Simulation summary

Task: estimate the LAK + Boltzmann transport with a constant mean free path result for orthorhombic SrCa2In2Ge (Cmcm) (r2SCAN-relaxed structure, a < b < c) (remark: the same calculation in r2SCAN missed its lab check; so anisotropic that a polycrystal's value can lie far from the mean).
Answer: 295 K Hall concentration (unsigned, from the mean Hall coefficient) 0.420 ×10²² cm⁻³ and Hall-effect mobility at 295 K per nm of carrier mean free path 4.38 cm²/Vs

Task: estimate the scalar-relativistic ωB97M-V result for an isolated K⁰–Ca⁰ atom pair (lowest electronic state found, relative to the separated-atom limit) (remark: not checked against measurements).
Answer: pair potential V(r) at r = 0.5 Å 865.6 eV, pair potential V(r) at r = 0.6 Å 529.1 eV, pair potential V(r) at r = 0.7 Å 340.3 eV, pair potential V(r) at r = 0.8 Å 215.5 eV, pair potential V(r) at r = 0.9 Å 138.7 eV and pair potential V(r) at r = 1 Å 94.90 eV

Task: estimate the ωB97M-V/SMD//B3LYP-D4 result for the second transition state in the aqueous oxidation of the Si-Ge bond of Si(OSiH3)2(GeH3)-GeH3 (a cluster model of SiGe under its native oxide) by peracetic acid (3 further explicit waters, etchant at 1 mol/L, multistep oxidation; at this point: Ge-O forms, Si-Ge breaks, O-O breaks and 2 H transfers).
Answer: WBI(Si–Ge_leaving) 0.72, IAO atomic charge at the Si centre 1.23 e and IAO charge on the leaving Ge 0.16 e

Task: estimate the DD-PBE0 on HSE06 geometries result for substitutional Co (Co(Si)) in diamond cubic elemental silicon (spin-1/2 defect with charge 0 in a roughly C_3v configuration) (remark: not fully relaxed; may be spin-contaminated).
Answer: combined contribution of all cobalt atoms to the net spin magnetisation 0.99 electrons and combined contribution of all silicon atoms to the net spin magnetisation 0.01 electrons

Task: estimate the ωB97M-V//ωB97X-D3(BJ) result for the gas-phase dissociation SnCl3(NMe2)⁻ → SnCl3 + NMe2⁻ (remark: not checked against measurements).
Answer: dissociation energy at 0 K 4.00 eV

Task: estimate the DFT-HSE06 result for a Ge–vacancy defect pair (Ge(Si)–v(N)) in beta-trisilicon tetranitride (P6_3/m) (3-coordinate N site, mean N–Si bond length 1.74 Å, spin-only moments 1 μB (charge -2) and 0 μB (charge -3), charge -3 in a higher-lying local minimum) (remark: such energies were too low in their lab check).
Answer: E_abs for electron photoemission to the conduction band from q = -3 (vertical) 1.96 eV and vertical optical emission energy, defect to valence band, charge -3 before capture 3.81 eV

Q: What does r2SCAN+rVV10 give for tricarbonyl(trimethylenemethane)ruthenium adsorbed on a full inhibitor layer of diethyl sulfide (bound by Et2S → C4H9S* + ½ H2; 2.7 per nm²), less one molecule per cell, on bare (111) face of copper (lateral cell area: 1.48 nm²) (remark: not checked against measurements; the inhibitors move aside, over an unknown barrier)?
A: The energy change on adsorption of the intact molecule (negative if bound) is -0.88 eV.

Task: estimate the ωB97M-V//ωB97X-D3(BJ) result for the TiCl4⁺ + PH3 + 2e⁻ channel in electron ionization of gas-phase TiCl4(PH3) (remark: not checked against measurements).
Answer: thermochemical threshold Eth(0 K) 11.44 eV

Task: estimate the DFT-r2SCAN result for an O atom (bonded to 3 In; 3.42 Å from the defect) at interstitial H (charge -1; as a hydroxyl; nearest metals In at 2.5 Å, In at 2.5 Å, In at 2.6 Å, Zn at 2.9 Å and Ga at 3.1 Å) in InGaZnO4 in the amorphous phase (remark: not checked against measurements; a learned potential made the glass; metals trap two of the electrons, and in HSE06 such forms are almost never as stable as charge +1; includes a lasting rearrangement of the glass; without the cell's charged background, about 0.2 eV higher per unit of positive charge; with the core hole its sign may differ).
Answer: O 1s XPS binding energy shift (initial-state approximation) referenced to the mean of all O sites in the defect-free film -0.14 eV and O 1s BE shift (initial state only, same atom, defective minus pristine) 0.06 eV

Task: estimate the scalar-relativistic r2SCAN result for an isolated pair of neutral He and Cu atoms (lowest electronic state found).
Answer: ε_HOMO(R = 0.05 Å) -3.46 eV, ε_HOMO(R = 0.07 Å) -3.41 eV, ε_HOMO(R = 0.1 Å) -3.33 eV, ε_HOMO(R = 0.125 Å) -3.30 eV, ε_HOMO(R = 0.15 Å) -3.30 eV and ε_HOMO(R = 0.2 Å) -3.31 eV

Task: estimate the r2SCAN ΔSCF result for a F–F defect pair (F(O)–F(O)) in monoclinic hafnium dioxide (charge 0, on the O site with 3 Hf at 2.04 to 2.14 Å, atom: Hf with 5 O at 2.04 to 2.36 Å and 2 F at 2.20 to 2.58 Å, 1.9 Å from the defect) (remark: such values missed their lab check, which had only other elements; the frozen core may make Hf's shifts 10 to 20% too large).
Answer: ΔEB(Hf 4f) relative to the perfect crystal -0.29 eV, initial-state contribution to the Hf 4f core-level shift relative to the perfect crystal 0.24 eV and final-state contribution to the Hf 4f core-level shift relative to the perfect crystal -0.53 eV

Q: What does ωB97M-V/SMD//B3LYP-D4 with no outer waters and a literature proton hydration energy give for the dissociation of aqueous [Fe(C2H3N3)(H2O)5]²⁺ into [Fe(C2H2N3)(H2O)5]⁺ and H⁺ (ligand, in any protonation state: 1,2,4-triazole) (remark: this method missed its lab check; the method's mean absolute error on like measurements is 4.1 log units)?
A: The pKa value at 25 °C is 6.7 and the standard reaction Gibbs energy at 25 °C is 38.3 kJ mol⁻¹.

Q: What does DD-PBE0 on HSE06 geometries give for C on O's site next to N on O's site in α-Al2O3 (R-3c) (charge +2, spin 1/2, about C1 symmetry, nucleus: Al with 5 O at 1.86 to 2.00 Å and 1 N at 1.96 Å, 2.86 Å from the atom with the most spin) (remark: the isotropic part lacks core polarization)?
A: The isotropic component of the aluminum-27 hyperfine interaction is 28.3 MHz and the ²⁷Al anisotropic hyperfine constant b (A∥ = a + 2b) is 2.33 MHz.

Q: What does DFT-r2SCAN give for a Zn atom (bonded to 5 O at 1.99 to 2.22 Å) in amorphous In-Ga-Zn-O (In:Ga:Zn = 2:3:1) (undefected host, quenched structure no. 2) (remark: such values missed their lab check; a learned potential made the glass)?
A: The C_Q (e²qQ/h) of ⁶⁷Zn is 27.2 MHz and the ηQ is 0.43.

Q: What does r2SCAN with HSE06 band edges give for Ni at an interstitial site (Ni(i)) in 3C-carborundum (F-43m) (remark: a lower state may be missing; a further charge may be stable; a charge may not be stable)?
A: The max. stable charge state q is 2 e.

Q: What does HSE06 on r2SCAN geometries give for an O atom (bonded to 2 Ga and 1 Zn; to 1 In, 2 Ga and 1 Zn without the defect; 3.20 Å from the defect) at an O vacancy (charge 0; the missing O was bonded to 3 In and 1 Zn; nearest metals Zn at 1.8 Å, In at 2.1 Å, In at 2.6 Å, In at 2.7 Å and Ga at 3.1 Å) in amorphous In-Ga-Zn-O (In:Ga:Zn = 4:2:3) (remark: such values missed their lab check; a learned potential made the glass)?
A: The ¹⁷O QCC (C_Q) is -2.56 MHz.

Task: estimate the harmonic transition-state theory on RPBE//rev-vdW-DF2 result for EtCp(ads) → cyclo[C(CHCH3)CHCHCHCH](ads) + H(ads) on Ru(0001).
Answer: log10 of the forward rate coefficient in s⁻¹ at 200 °C 11.3, log10 of the forward rate coefficient in s⁻¹ at 300 °C 11.6, log10 of the forward rate coefficient in s⁻¹ at 400 °C 11.8 and base-10 logarithm of the per-site reverse rate constant in s⁻¹ at 300 °C and unit coverages 6.9

Task: estimate the ωB97X-D3(BJ) result for gaseous SO2H2⁺ (doublet, cation of: dihydridodioxosulfur) (remark: the ion is at best metastable).
Answer: ZPVE 0.690 eV, lowest harmonic vibrational wavenumber 403 cm^-1 and harmonic wavenumber of the highest-frequency mode 2502 cm^-1

Q: What does ωB97M-V without VV10//ωB97X-D3(BJ) give for gaseous SiH3(SH) (name: (sulfanyl)silane) (remark: not checked against measurements)?
A: The orientationally averaged static electronic polarizability is 7.55 Å³.

Q: What does ωB97X-D3(BJ) give for gaseous MoF4(NH2)⁻ (triplet, anion of: amidotetrafluoromolybdenum)?
A: The ZPVE is 0.914 eV, the lowest harmonic vibrational wavenumber is 138 cm^-1 and the harmonic wavenumber of the highest-frequency mode is 3688 cm^-1.

Task: estimate the transition-state theory with Eckart tunneling on ωB97M-V//ωB97X-D3(BJ) result for the gas-phase addition Ta((CH3)3CN)(N(CH3)2)3 + H2O → Ta((CH3)3CNH)(N(CH3)2)3(OH) (remark: not checked against measurements; may be far slower at low pressure).
Answer: common logarithm of the high-pressure limiting rate coefficient in cm³ molecule⁻¹ s⁻¹ at 100 °C -15.0, common logarithm of the high-pressure limiting rate coefficient in cm³ molecule⁻¹ s⁻¹ at 200 °C -14.7, common logarithm of the high-pressure limiting rate coefficient in cm³ molecule⁻¹ s⁻¹ at 300 °C -14.4 and common logarithm of the high-pressure limiting rate coefficient in cm³ molecule⁻¹ s⁻¹ at 400 °C -14.2

Task: estimate the PBEsol ΔSCF on r2SCAN+rVV10 geometries result for a C atom (in C4H10Ga; bonded to 3 H and C; C-C 1.52 Å) of reacted GaEt3 (split into C4H10Ga (on Mo) and C2H5 (on Mo)) on adsorbate-free Mo (110) facet (coverage 0.89 × 10¹⁴ cm⁻²) (remark: not checked against measurements; other products may be lower).
Answer: C 1s core-level shift vs. C bonded to 3 H and C in gaseous TEGa (adsorbate-free surface work function added) -0.98 eV

Q: What does optB88-vdW//rev-vdW-DF2 give for cyclo[CCH(O)CH2CH2CCHCH2CH2]* → cyclo[CCH(O)CH2CH2CCHCH2CH]* + H* on Rh(211) (remark: not checked against measurements)?
A: The ΔE_rxn (species adsorbed separately) is -0.49 eV.

Task: estimate the ωB97M-V//ωB97X-D3(BJ) result for the gas-phase dissociative ionization e⁻ + FeBr2(CO) → FeBr(CO) + Br⁺ + 2 e⁻ (remark: not checked against measurements).
Answer: thermochemical threshold Eth(0 K) 14.73 eV

Q: What does DFT-HSE06 give for interstitial Si in wurtzite BeO (P63mc) (with the pure elements as reservoirs) (remark: a lower state may be missing; not checked against measurements)?
A: The E_f(q = -2, EF = E_VBM) is 26.52 eV.

Q: What does transition-state theory on rev-vdW-DF2//r2SCAN+rVV10 give for the reaction O-[C4H12NSi]* + HfCpCl3 → O-Hf(C5H5)Cl2* + [C4H12NSi]Cl (HfCpCl3 = trichloro(cyclopentadienyl)hafnium) at a full inhibitor layer of bis(dimethylamino)dimethylsilane (bound by SiMe2(NMe2)2 + H* → SiC4H12N* + C2H7N; 2.1 per nm²) on amorphous SiO2 with 4.1×10¹⁴ OH/cm² (at a gas pressure of 10 Pa, in a 1.45 nm² simulation cell) (remark: not checked against measurements; one patch of a glass that a learned potential made; the slab has a lower form; with estimated vibrations)?
A: The log10 of the net turnover frequency in s⁻¹ at 150 °C, neglecting competing reactions is -23.7, the log10 of the net turnover frequency in s⁻¹ at 250 °C, neglecting competing reactions is -19.7 and the log10 of the net turnover frequency in s⁻¹ at 350 °C, neglecting competing reactions is -16.9.

Task: estimate the r2SCAN ΔSCF on r2SCAN+rVV10 geometries result for a C atom (bonded to 4 C) of intact adsorbed tBuCOOH on clean (100)-oriented TiN surface (coverage 0.86 × 10¹⁴ cm⁻²) (remark: its lab check passed, but had no case like this; at best metastable, as a reacted form is lower; the hole is probably overscreened in this small cell).
Answer: C 1s binding energy (referenced to the Fermi level, calibrated to one measured line) 286.24 eV

Q: What does LAK + Landauer transport give for the C54 TiSi2(001) / 3.4 C atoms per nm² / C54 TiSi2(001) junction (listed from the bottom up, close-packed rows parallel, with a the shortest axis and c the longest) (remark: the same calculation in r2SCAN missed its lab check on sharp joins of pure metals; an idealized interface)?
A: The area-normalized resistance is 1.39 fΩ m², the mean electron reflectivity is 43.0 % and the Landauer conductance per unit cross-sectional area is 0.3093 ×10¹⁵ S/m².

Task: estimate the PBEsol on r2SCAN+rVV10 geometries result for a shorted metal-ferroelectric-metal structure of Pca2_1 Hf0.5Zr0.5O2(111) with Ru(0001) as top and bottom electrodes (6 cation planes thick, ordered alloy, hcp Ru strained to fit the film, abrupt single-domain model, polarization counted from cubic fluorite, with 1/2 O removed and 1/2 F added for each outermost cation at its top interface, polarized toward the top interface) (remark: not checked against measurements).
Answer: out-of-plane internal field E_int in the film (positive if parallel to the polarization) 0.6 MV/cm

Q: What does DFT-r2SCAN give for Hf0.5Zr0.5O2 in the tetragonal P42/nmc structure with Ba replacing 3.12% of the cations, charge-balanced by vacancies on 1.56% of the O sites (in-plane cell vectors of the polar phase's (001) plane scaled by +1% biaxial strain, own orientation of lowest energy, one special quasi-random Zr16Hf15BaO63 cell) (remark: the same calculation in r2SCAN+rVV10 missed its lab check; the tetragonal cell is distorted, and is tetragonal only on average)?
A: The mean strain-clamped static permittivity, electronic plus ionic is 34.9, the out-of-plane static permittivity at fixed strain, fourfold axis in plane is 43.3, the lowest eigenvalue of the clamped static dielectric tensor is 22.8, the middle principal static relative permittivity at fixed strain is 35.3 and the greatest principal value of the static relative permittivity tensor at zero strain change is 46.7.

Q: What does DFT-HSE06 give for Hf5ZnSb3 (P63/mcm) (r2SCAN structure)?
A: The average Fermi velocity is 4.61 ×10⁵ m/s.

Q: What does ωB97X-D3(BJ) give for gaseous IrCl(CO)3⁺ (doublet, cation of: tricarbonylchloroiridium)?
A: The ZPVE is 0.731 eV, the lowest harmonic vibrational wavenumber is 68 cm^-1 and the harmonic wavenumber of the highest-frequency mode is 2349 cm^-1.